Calculated properties

| crystal | symmetry | lab value | functional | result |
|---|---|---|---|---|
| La | R-3m | La (α, hexagonal, P63/mmc): density 6.19 g/cm³ (293 K) | DFT (LDA) | calculated density 7.18 g/cm^3; total density of states (TDOS) at EF 1.39 per eV per atom |
| Na6PbO5 | I4mm | - | DFT-r2SCAN | calculated density 4.30 g/cm^3; E_hull (compound itself excluded from the hull) -8 meV/atom; cohesive energy 3.39 eV/atom |
| AgInSn2S4 | C2/m | - | r2SCAN+rVV10 | calculated density 5.36 g/cm^3; E_hull (compound itself excluded from the hull) 64 meV/atom; cohesive energy 3.62 eV/atom |
| LuB2C2 | P4/mbm | - | r2SCAN+rVV10 | calculated density 7.63 g/cm^3; E_hull (compound itself excluded from the hull) 27 meV/atom; cohesive energy 7.03 eV/atom; total density of states (TDOS) at EF 0.15 per eV per atom |
| As2Xe | P63/mmc | - | r2SCAN+D4 | calculated density 4.56 g/cm^3; E_hull (compound itself excluded from the hull) 107 meV/atom |
| TaOsSb | F-43m | - | DFT-r2SCAN | calculated density 13.78 g/cm^3; cohesive energy 6.55 eV/atom |
| BaAgO2 | P42/mmc | - | DFT-r2SCAN | calculated density 6.58 g/cm^3; cohesive energy 4.22 eV/atom; total density of states (TDOS) at EF 0.096 per eV per atom |
| MgIn2S4 | I-4 | MgIn2S4 (spinel, Fd-3m): density 4.132 g/cm³ (X-ray density) | DFT-r2SCAN | calculated density 3.55 g/cm^3; E_hull (compound itself excluded from the hull) 40 meV/atom; cohesive energy 3.62 eV/atom |
| La5Mg | Cmmm | - | DFT-PBEsol | calculated density 6.18 g/cm^3; total density of states (TDOS) at EF 1.33 per eV per atom |
| AgP8I | Pm | - | DFT-r2SCAN | calculated density 2.80 g/cm^3; cohesive energy 3.15 eV/atom |
| Y2SiCl2 | P63mc | - | r2SCAN+rVV10 | calculated density 3.52 g/cm^3; E_hull (compound itself excluded from the hull) -16 meV/atom; cohesive energy 5.09 eV/atom |
| Cs3PtAu2 | P63/mmc | - | DFT-PBEsol | calculated density 7.47 g/cm^3; total density of states (TDOS) at EF 0.30 per eV per atom |
| Li2O2 | P-62m | Li2O2 (P63/mmc): density 2.31 g/cm³ | DFT-r2SCAN | calculated density 2.37 g/cm^3; E_hull (compound itself excluded from the hull) 14 meV/atom; cohesive energy 3.72 eV/atom |
| Zr5Sn3S | P63/mcm | - | DFT-r2SCAN | calculated density 7.38 g/cm^3; E_hull (compound itself excluded from the hull) -69 meV/atom; cohesive energy 5.56 eV/atom; total density of states (TDOS) at EF 0.40 per eV per atom |
| Cs2Au3 | Immm | - | r2SCAN+rVV10 | calculated density 9.29 g/cm^3; E_hull (compound itself excluded from the hull) -16 meV/atom; cohesive energy 2.91 eV/atom; total density of states (TDOS) at EF 0.20 per eV per atom |
| zincblende Ge0.5Si0.5 | - | - | r2SCAN+rVV10 | calculated density 3.95 g/cm^3; E_hull (compound itself excluded from the hull) 13 meV/atom; cohesive energy 4.43 eV/atom |
| NaCd4P3 | R-3m | - | DFT-r2SCAN | calculated density 5.15 g/cm^3; E_hull (compound itself excluded from the hull) -5 meV/atom; cohesive energy 2.21 eV/atom |
| SrCu2O3 | Pmmm | - | DFT-r2SCAN | calculated density 5.55 g/cm^3; E_hull (compound itself excluded from the hull) 37 meV/atom; cohesive energy 4.52 eV/atom; total density of states (TDOS) at EF 0.09 per eV per atom |
| LiPt2Be | P-6m2 | - | DFT-r2SCAN | calculated density 12.94 g/cm^3; cohesive energy 4.77 eV/atom; total density of states (TDOS) at EF 0.358 per eV per atom |
| Ca2PbBr6 | P-31m | - | r2SCAN+rVV10 | calculated density 4.24 g/cm^3; E_hull (compound itself excluded from the hull) 23 meV/atom; cohesive energy 3.69 eV/atom |
| Li2PdBr6 | P-31m | - | rev-vdW-DF2 | calculated density 4.36 g/cm^3; E_hull (compound itself excluded from the hull) -27 meV/atom |
| LiOH | P4/nmm | density 1430 kg/m³, cohesive energy 1111.1 kJ/mol (298 K) | DFT-r2SCAN | calculated density 1.51 g/cm^3; E_hull (compound itself excluded from the hull) -74 meV/atom; cohesive energy 3.89 eV/atom |
| Tl2ZnSe2S2 | C2 | - | vdW-DF-cx | calculated density 6.40 g/cm^3 |
| tetragonal AgI | - | AgI (phase not stated): density 5.68 g/cm³ (298 K), cohesive energy 109 kcal/mol | r2SCAN+rVV10 | calculated density 6.27 g/cm^3; E_hull (compound itself excluded from the hull) -94 meV/atom; cohesive energy 2.58 eV/atom |